DFT-r2SCAN gives ScAu2Zn (Fm-3m, no. 225) an E_form of -0.66 eV/atom.

DFT-PBEsol gives NiZrGeAs (P4/nmm, no. 129) an E_form of -0.78 eV/atom.

DFT-PBEsol gives Sc5Ir6Al (Immm) an E_form of -0.98 eV/atom.

revTPSS gives La3PbN2 (I4/mmm, no. 139) (remark: doubtful: it includes the strain energy of another functional's geometry) an E_form of -1.07 eV/atom.

DFT-HSE06 gives YSc2GaC (P4/mmm, no. 123) an E_form of -0.74 eV/atom.

DFT-r2SCAN predicts that fluorite-type nickel disilicide has an E_form of -0.35 eV/atom. In experiments on it, the formation enthalpy is -94.2 kJ/mol (298 K).

DFT-r2SCAN predicts that magnesium fluorotitanate (MgTiF6) (P-31c, no. 163) has an E_form of -3.77 eV/atom.

optB86b-vdW predicts that Zr2FeAl3 (P6_3/mmc, no. 194) (remark: not the ground state; doubtful: it includes the strain energy of another functional's geometry) has an E_form of -0.48 eV/atom.

RPA@r²SCAN gives tetradymite (Bi2Te2S) (R-3m) an E_form of -0.35 eV/atom.

DFT-PBEsol predicts that MgGeTe2 (P4/mmm, no. 123) has an E_form of -0.46 eV/atom.

r²SCAN+rVV10 gives Ge2S2SeTe (Cm, no. 8) an E_form of -0.14 eV/atom.

SevenNet-l3i5+D3(BJ) (machine-learned potential) predicts that Na5FCl4 (I4/mmm, no. 139) has an E_form of -2.02 eV/atom.